1. corundum (Al2O3), Sc_Al center, charge +1, spin 1/2, about C1 symmetry, nucleus: Al with 6 O at 1.82 to 2.01 Å, 2.01 Å from the atom with the most spin: PBEsol on HSE06 geometries (remark: the isotropic part lacks core polarization) isotropic ²⁷Al hyperfine coupling a -7.52 MHz, axial ²⁷Al hyperfine coupling b (A∥ = a + 2b) 0.41 MHz